With r2SCAN+rVV10, we obtain for a 5-layer stack of MoS2 in AbA CaC BcB CaC AbA stacking (stacking notation starts at the bottom, capitals mark anions) (remark: not checked against measurements) a change in average atomic-site electrostatic potential from layer 1 to layer 2 (numbered from the bottom up) of 62.5 mV, an upward e⁻ transfer (layer 1 → layer 2) of -1.78 ×10¹² cm⁻², a change in average atomic-site electrostatic potential from layer 2 to layer 3 (numbered from the bottom up) of 55.7 mV, an upward e⁻ transfer (layer 2 → layer 3) of -1.79 ×10¹² cm⁻², a change in average atomic-site electrostatic potential from layer 3 to layer 4 (numbered from the bottom up) of -55.7 mV and an upward e⁻ transfer (layer 3 → layer 4) of 1.79 ×10¹² cm⁻².
Calculations on a 3-layer stack of H-MoTe2 in AbA BaB AbA stacking (sites lettered from the bottom, anions in capitals) with rev-vdW-DF2 (remark: not checked against measurements) yield a change in average atomic-site electrostatic potential from layer 1 to layer 2 (numbered from the bottom up) of 9.6 mV and a change in average atomic-site electrostatic potential from layer 2 to layer 3 (numbered from the bottom up) of -9.6 mV.
Calculations on a 5-layer stack of InSe in AbbA CaaC AbbA CaaC AbbA stacking (stacking notation starts at the bottom, capitals mark anions) with r2SCAN+rVV10 (remark: not checked against measurements) yield a change in average atomic-site electrostatic potential from layer 1 to layer 2 (numbered from the bottom up) of 16.3 mV, an upward e⁻ transfer (layer 1 → layer 2) of -0.45 ×10¹² cm⁻², a change in average atomic-site electrostatic potential from layer 2 to layer 3 (numbered from the bottom up) of -1.6 mV, an upward e⁻ transfer (layer 2 → layer 3) of 0.34 ×10¹² cm⁻², a change in average atomic-site electrostatic potential from layer 3 to layer 4 (numbered from the bottom up) of 1.6 mV and an upward e⁻ transfer (layer 3 → layer 4) of -0.34 ×10¹² cm⁻².
Calculations on a 5-layer stack of WS2 in AbA BcB CaC AcA CaC stacking (stacking notation starts at the bottom, capitals mark anions) with HSE06 on r2SCAN+rVV10 geometries (remark: not checked against measurements) yield a change in average atomic-site electrostatic potential from layer 1 to layer 2 (numbered from the bottom up) of -41.9 mV, a change in average atomic-site electrostatic potential from layer 2 to layer 3 (numbered from the bottom up) of -49.8 mV, a change in average atomic-site electrostatic potential from layer 3 to layer 4 (numbered from the bottom up) of -0.8 mV and a change in average atomic-site electrostatic potential from layer 4 to layer 5 (numbered from the bottom up) of -6.2 mV.
Calculations on a 3-layer stack of GaSe in AbbA CaaC AbbA stacking (sites lettered from the bottom, anions in capitals) with optB86b-vdW (remark: not checked against measurements) yield a change in average atomic-site electrostatic potential from layer 1 to layer 2 (numbered from the bottom up) of 34.3 mV and a change in average atomic-site electrostatic potential from layer 2 to layer 3 (numbered from the bottom up) of -34.3 mV.
Calculations on 3-layer WSe2 with mixed 3R/2H stacking (AbA BcB CbC) (stacking notation starts at the bottom, capitals mark anions) with optB86b-vdW (remark: not checked against measurements) yield a change in average atomic-site electrostatic potential from layer 1 to layer 2 (numbered from the bottom up) of -40.2 mV and a change in average atomic-site electrostatic potential from layer 2 to layer 3 (numbered from the bottom up) of -9.8 mV.
Calculations on a 5-layer stack of BN in Ab Ba Cb Bc Cb stacking (stacking notation starts at the bottom, capitals mark anions) with DFT (LDA) (remark: not checked against measurements) yield a change in average atomic-site electrostatic potential from layer 1 to layer 2 (numbered from the bottom up) of 12.7 mV, a change in average atomic-site electrostatic potential from layer 2 to layer 3 (numbered from the bottom up) of -143.0 mV, a change in average atomic-site electrostatic potential from layer 3 to layer 4 (numbered from the bottom up) of -2.6 mV and a change in average atomic-site electrostatic potential from layer 4 to layer 5 (numbered from the bottom up) of -17.0 mV.
Calculations on a 4-layer stack of WSi2N4 in AbBcBbA BcCaCcB AbBcBbA BcCaCcB stacking (stacking notation starts at the bottom, capitals mark anions) with r2SCAN+rVV10 (remark: not checked against measurements) yield a change in average atomic-site electrostatic potential from layer 1 to layer 2 (numbered from the bottom up) of 131.8 mV, an upward e⁻ transfer (layer 1 → layer 2) of -2.68 ×10¹² cm⁻², a change in average atomic-site electrostatic potential from layer 2 to layer 3 (numbered from the bottom up) of -127.5 mV, an upward e⁻ transfer (layer 2 → layer 3) of 2.71 ×10¹² cm⁻², a change in average atomic-site electrostatic potential from layer 3 to layer 4 (numbered from the bottom up) of 124.3 mV and an upward e⁻ transfer (layer 3 → layer 4) of -2.68 ×10¹² cm⁻².
With DFT (LDA), we obtain for a 4-layer stack of MoSe2 in AbA CaC AbA BaB stacking (sites lettered from the bottom, anions in capitals) (remark: not checked against measurements) a change in average atomic-site electrostatic potential from layer 1 to layer 2 (numbered from the bottom up) of 78.1 mV, a change in average atomic-site electrostatic potential from layer 2 to layer 3 (numbered from the bottom up) of -64.4 mV and a change in average atomic-site electrostatic potential from layer 3 to layer 4 (numbered from the bottom up) of -16.0 mV.
Calculations on a stack of α-In2Se3-type In2S3 (fourfold side up), α-In2Se3-type In2S3 (fourfold side down) and α-In2Se3-type In2S3 (fourfold side up) (bottom to top) in AcBbA BcCaB CbAaC stacking (sites lettered from the bottom, anions in capitals) with DFT (LDA) (remark: not checked against measurements) yield a change in average atomic-site electrostatic potential from layer 1 to layer 2 (numbered from the bottom up) of 24.9 mV and a change in average atomic-site electrostatic potential from layer 2 to layer 3 (numbered from the bottom up) of 13.5 mV.
With DFT (LDA), we obtain for a stack of α-In2Se3-type Ga2Se3 (fourfold side down), α-In2Se3-type Ga2Se3 (fourfold side up) and α-In2Se3-type Ga2Se3 (fourfold side up) (bottom to top) in AbBcA BaCcB CbAaC stacking (stacking notation starts at the bottom, capitals mark anions) (remark: not checked against measurements; rough, as the gap is nearly or fully closed) a change in average atomic-site electrostatic potential from layer 1 to layer 2 (numbered from the bottom up) of -13.2 mV and a change in average atomic-site electrostatic potential from layer 2 to layer 3 (numbered from the bottom up) of 909.5 mV.
Calculations on a 5-layer stack of GaS in AbbA BccB CaaC AbbA BccB stacking (stacking notation starts at the bottom, capitals mark anions) with r2SCAN+rVV10 (remark: not checked against measurements) yield a change in average atomic-site electrostatic potential from layer 1 to layer 2 (numbered from the bottom up) of -4.1 mV, an upward e⁻ transfer (layer 1 → layer 2) of 0.48 ×10¹² cm⁻², a change in average atomic-site electrostatic potential from layer 2 to layer 3 (numbered from the bottom up) of -10.2 mV, an upward e⁻ transfer (layer 2 → layer 3) of 0.51 ×10¹² cm⁻², a change in average atomic-site electrostatic potential from layer 3 to layer 4 (numbered from the bottom up) of -10.8 mV and an upward e⁻ transfer (layer 3 → layer 4) of 0.51 ×10¹² cm⁻².